Calculated properties

F₆GaRh [R3̄], on the lattice of InRhF6 by HSE06 → computed band gap 3.38 eV
Al₂GaIn₃N₆ [P3m1], -2.4% biaxial strain in the (0001) plane by PET-OMAD-S (machine-learned potential) → E_strain 15.01 meV per atom, direction-averaged in-plane stress σip (positive for tension) -7.924 GPa
Co₂Ge₂LaZr [P3̄m1] by PBEsol → E_form -0.70 eV/atom
CMgTiZr₂ [P4/mmm] by PBEsol → bulk modulus 130 GPa
GeO₈SiSn₂ [Cmmm] by HSE06 → computed minimum direct energy gap 3.452 eV
Li2SrTiO4 [I-42m] by PBEsol+D3(BJ) → hole effective mass (harmonic mean over directions) 2.605 m_0, GH 43.33 GPa, Hill-averaged Young's modulus 112.6 GPa, elastic tensor component C11 199.9 GPa, elastic tensor component C12 59.37 GPa
CdPb₄S₅ [R3̄m] by PBEsol → hole effective mass (harmonic mean over directions) 0.222 m_0, GH 27.02 GPa, Hill-averaged Young's modulus 71.11 GPa, elastic tensor component C11 95.35 GPa, elastic tensor component C12 47.62 GPa
CaMgO2 [Pmmn] by HLE17 → computed minimum direct energy gap 5.302 eV